DFT results

[r2SCAN+rVV10] NpB2O6 (C2): volume = 12.4 Å3/atom
[r2SCAN+rVV10] CsSrNbS4 (P21/m): m*_h,b = 0.60 m_e, hole effective mass m_h* at 2° from [100] = 4.7 m_e, hole eff. mass (2° from ab-plane normal) = 17 m_e